Calculated properties

r²SCAN predicts that BaPt₆P₂ (Pa-3) has a bulk modulus of 177 GPa. r²SCAN gives YSbSe₃ (R3m) a bulk modulus of 26 GPa.